IrO₂ [#136] / r²SCAN / intraband plasma frequency 3.96 eV / rms electron group velocity at EF 3.70 ×10⁵ m/s / λ × ρ0 12.0 ×10⁻¹⁶ Ω m² / lowest plasma frequency ωp 3.23 eV / maximum Drude plasma frequency 4.27 eV / resistivity scaling figure of merit ρλ for the best axis 10.7 ×10⁻¹⁶ Ω m²
Y₆CuS₅ [#12] / r²SCAN / intraband plasma frequency 2.48 eV / rms electron group velocity at EF 3.77 ×10⁵ m/s / λ × ρ0 33.3 ×10⁻¹⁶ Ω m² / lowest plasma frequency ωp 2.23 eV / maximum Drude plasma frequency 2.69 eV / resistivity scaling figure of merit ρλ for the best axis 28.1 ×10⁻¹⁶ Ω m²
La₄ZnC [#15] / r²SCAN / intraband plasma frequency 1.82 eV / rms electron group velocity at EF 2.12 ×10⁵ m/s / λ × ρ0 33.8 ×10⁻¹⁶ Ω m² / lowest plasma frequency ωp 1.61 eV / maximum Drude plasma frequency 2.11 eV / resistivity scaling figure of merit ρλ for the best axis 25.9 ×10⁻¹⁶ Ω m²
CrRuO₄ [#65] / r²SCAN+U / intraband plasma frequency 2.58 eV / rms electron group velocity at EF 2.74 ×10⁵ m/s / λ × ρ0 21.5 ×10⁻¹⁶ Ω m² / lowest plasma frequency ωp 2.33 eV / maximum Drude plasma frequency 2.79 eV / resistivity scaling figure of merit ρλ for the best axis 18.4 ×10⁻¹⁶ Ω m²
Sr₂Ni₂Ga₃ [#12] / r²SCAN / intraband plasma frequency 3.63 eV / rms electron group velocity at EF 4.80 ×10⁵ m/s / λ × ρ0 19.5 ×10⁻¹⁶ Ω m² / lowest plasma frequency ωp 2.92 eV / maximum Drude plasma frequency 4.29 eV / resistivity scaling figure of merit ρλ for the best axis 15.3 ×10⁻¹⁶ Ω m²
EuAl₂Si₂ [#164] / r²SCAN / intraband plasma frequency 2.43 eV / rms electron group velocity at EF 3.86 ×10⁵ m/s / λ × ρ0 37.8 ×10⁻¹⁶ Ω m² / lowest plasma frequency ωp 1.58 eV / maximum Drude plasma frequency 2.76 eV / resistivity scaling figure of merit ρλ for the best axis 31.4 ×10⁻¹⁶ Ω m²
Cu₂NbSe₄ [#111] / r²SCAN+rVV10 / intraband plasma frequency 1.71 eV / rms electron group velocity at EF 2.18 ×10⁵ m/s / λ × ρ0 40.0 ×10⁻¹⁶ Ω m² / lowest plasma frequency ωp 1.69 eV / maximum Drude plasma frequency 1.73 eV / resistivity scaling figure of merit ρλ for the best axis 36.3 ×10⁻¹⁶ Ω m²
Co₂Ni₆Cu₃ [#166] / r²SCAN / intraband plasma frequency 6.42 eV / rms electron group velocity at EF 4.72 ×10⁵ m/s / λ × ρ0 6.54 ×10⁻¹⁶ Ω m² / lowest plasma frequency ωp 5.05 eV / maximum Drude plasma frequency 7.01 eV / resistivity scaling figure of merit ρλ for the best axis 5.16 ×10⁻¹⁶ Ω m²
Ba₂Ag₆AuZn [#12] / r²SCAN / intraband plasma frequency 3.48 eV / rms electron group velocity at EF 5.04 ×10⁵ m/s / λ × ρ0 22.2 ×10⁻¹⁶ Ω m² / lowest plasma frequency ωp 2.31 eV / maximum Drude plasma frequency 4.07 eV / resistivity scaling figure of merit ρλ for the best axis 16.1 ×10⁻¹⁶ Ω m²
Ni2RhPd [Pmmm] / r²SCAN / intraband plasma frequency 6.33 eV / rms electron group velocity at EF 4.64 ×10⁵ m/s / λ × ρ0 6.73 ×10⁻¹⁶ Ω m² / lowest plasma frequency ωp 5.75 eV / maximum Drude plasma frequency 6.87 eV / resistivity scaling figure of merit ρλ for the best axis 5.26 ×10⁻¹⁶ Ω m²
SrCaGa₃ [#63] / r²SCAN / intraband plasma frequency 3.16 eV / rms electron group velocity at EF 4.66 ×10⁵ m/s / λ × ρ0 23.7 ×10⁻¹⁶ Ω m² / lowest plasma frequency ωp 2.11 eV / maximum Drude plasma frequency 3.97 eV / resistivity scaling figure of merit ρλ for the best axis 15.4 ×10⁻¹⁶ Ω m²
Sr3Pt2Zn9 [Immm] / r²SCAN / intraband plasma frequency 4.12 eV / rms electron group velocity at EF 5.76 ×10⁵ m/s / λ × ρ0 18.1 ×10⁻¹⁶ Ω m² / lowest plasma frequency ωp 3.40 eV / maximum Drude plasma frequency 4.74 eV / resistivity scaling figure of merit ρλ for the best axis 13.6 ×10⁻¹⁶ Ω m²
Li₂Ba₃PaO₆ [#164] / r²SCAN / intraband plasma frequency 1.83 eV / rms electron group velocity at EF 4.26 ×10⁵ m/s / λ × ρ0 62.0 ×10⁻¹⁶ Ω m² / lowest plasma frequency ωp 0.07 eV / maximum Drude plasma frequency 2.24 eV / resistivity scaling figure of merit ρλ for the best axis 41.4 ×10⁻¹⁶ Ω m²
Y3Ag2 [I4/mmm] / r²SCAN / intraband plasma frequency 3.13 eV / rms electron group velocity at EF 4.02 ×10⁵ m/s / λ × ρ0 21.6 ×10⁻¹⁶ Ω m² / lowest plasma frequency ωp 0.99 eV / maximum Drude plasma frequency 3.77 eV / resistivity scaling figure of merit ρλ for the best axis 15.1 ×10⁻¹⁶ Ω m²
Ag₄OF₂ [#139] / r²SCAN / intraband plasma frequency 0.92 eV / rms electron group velocity at EF 2.23 ×10⁵ m/s / λ × ρ0 154 ×10⁻¹⁶ Ω m² / lowest plasma frequency ωp 0.82 eV / maximum Drude plasma frequency 0.97 eV / resistivity scaling figure of merit ρλ for the best axis 129 ×10⁻¹⁶ Ω m²
V₆MnRu₅ [#71] / r²SCAN / intraband plasma frequency 4.34 eV / rms electron group velocity at EF 3.21 ×10⁵ m/s / λ × ρ0 9.41 ×10⁻¹⁶ Ω m² / lowest plasma frequency ωp 4.16 eV / maximum Drude plasma frequency 4.56 eV / resistivity scaling figure of merit ρλ for the best axis 8.39 ×10⁻¹⁶ Ω m²
Hf₂TiCu₄Si₄ [#71] / r²SCAN / intraband plasma frequency 3.47 eV / rms electron group velocity at EF 3.86 ×10⁵ m/s / λ × ρ0 17.4 ×10⁻¹⁶ Ω m² / lowest plasma frequency ωp 3.14 eV / maximum Drude plasma frequency 3.91 eV / resistivity scaling figure of merit ρλ for the best axis 13.6 ×10⁻¹⁶ Ω m²
La₅Pt₅Au₂ [#12] / r²SCAN / intraband plasma frequency 2.80 eV / rms electron group velocity at EF 3.64 ×10⁵ m/s / λ × ρ0 24.7 ×10⁻¹⁶ Ω m² / lowest plasma frequency ωp 2.31 eV / maximum Drude plasma frequency 3.06 eV / resistivity scaling figure of merit ρλ for the best axis 21.6 ×10⁻¹⁶ Ω m²
Sr₂CaScSe₄ [#10] / r²SCAN+rVV10 / intraband plasma frequency 2.86 eV / rms electron group velocity at EF 5.16 ×10⁵ m/s / λ × ρ0 31.3 ×10⁻¹⁶ Ω m² / lowest plasma frequency ωp 2.66 eV / maximum Drude plasma frequency 3.15 eV / resistivity scaling figure of merit ρλ for the best axis 25.8 ×10⁻¹⁶ Ω m²
BaPdPtGa2 [I-4m2] / r²SCAN / intraband plasma frequency 5.02 eV / rms electron group velocity at EF 6.94 ×10⁵ m/s / λ × ρ0 14.4 ×10⁻¹⁶ Ω m² / lowest plasma frequency ωp 4.38 eV / maximum Drude plasma frequency 5.32 eV / resistivity scaling figure of merit ρλ for the best axis 12.9 ×10⁻¹⁶ Ω m²
MnAu₄Zn₇ [#2] / r²SCAN / intraband plasma frequency 4.12 eV / rms electron group velocity at EF 5.95 ×10⁵ m/s / λ × ρ0 18.9 ×10⁻¹⁶ Ω m² / lowest plasma frequency ωp 3.67 eV / maximum Drude plasma frequency 4.60 eV / resistivity scaling figure of merit ρλ for the best axis 15.8 ×10⁻¹⁶ Ω m²
Mo2Pd3Pt [Pmm2] / r²SCAN / intraband plasma frequency 5.39 eV / rms electron group velocity at EF 4.97 ×10⁵ m/s / λ × ρ0 9.17 ×10⁻¹⁶ Ω m² / lowest plasma frequency ωp 4.07 eV / maximum Drude plasma frequency 6.79 eV / resistivity scaling figure of merit ρλ for the best axis 6.09 ×10⁻¹⁶ Ω m²
Nb₂Pd₉Pt [#123] / r²SCAN / intraband plasma frequency 3.45 eV / rms electron group velocity at EF 4.59 ×10⁵ m/s / λ × ρ0 21.5 ×10⁻¹⁶ Ω m² / lowest plasma frequency ωp 2.01 eV / maximum Drude plasma frequency 3.99 eV / resistivity scaling figure of merit ρλ for the best axis 16.0 ×10⁻¹⁶ Ω m²
Sr₂Ni₄InSb₃ [#115] / r²SCAN / intraband plasma frequency 4.25 eV / rms electron group velocity at EF 4.93 ×10⁵ m/s / λ × ρ0 14.1 ×10⁻¹⁶ Ω m² / lowest plasma frequency ωp 3.57 eV / maximum Drude plasma frequency 4.55 eV / resistivity scaling figure of merit ρλ for the best axis 12.2 ×10⁻¹⁶ Ω m²